Simulation summary

Task: estimate the hybrid DFT (HSE06) result for lanthanum oxycarbonate [Ama2, #40].
Answer: calculated E_gap 5.49 eV

Q: What does hybrid DFT (HSE06) give for MnOsSb2O6 [P21/c]?
A: The calculated E_gap is 1.39 eV.

Q: What does hybrid DFT (HSE06) give for SrV(AsO4)2 [C2/m]?
A: The calculated E_gap is 3.12 eV.

Q: What does hybrid DFT (HSE06) give for lutetium hafnium oxide (Lu4Hf3O12) [P-1, #2]?
A: The calculated E_gap is 6.20 eV.

Task: estimate the hybrid DFT (HSE06) result for sodium nickel oxide (Na2Ni5O10) [P-1, #2].
Answer: calculated E_gap 1.96 eV

Q: What does hybrid DFT (HSE06) give for sodium cobalt fluoride (Na3CoF7) [Cm, #8]?
A: The calculated E_gap is 2.07 eV.

Q: What does hybrid DFT (HSE06) give for nickel iron sulfide (NiFeS4) [P2_1/c, #14]?
A: The calculated E_gap is 2.01 eV.

Task: estimate the hybrid DFT (HSE06) result for Y3Si6N11 [P4bm].
Answer: calculated E_gap 4.31 eV